{"compound": "SrNi5Sb2", "space_group": "Immm", "method": "r²SCAN", "states at the Fermi level [per eV per atom]": 0.88}
{"compound": "Al₆Zn₂La", "space_group": "P4/mmm, tetragonal", "method": "r²SCAN", "electrons per atom (filled shells, La 5d)": 2.6, "band centre from the Fermi level (filled shells, La 5d) [eV]": -2.32, "electrons per atom (filled shells, La 4f)": 0.2, "band centre from the Fermi level (filled shells, La 4f) [eV]": -1.54, "electrons per atom (filled shells, Zn 3d)": 9.9, "band centre from the Fermi level (filled shells, Zn 3d) [eV]": -7.76}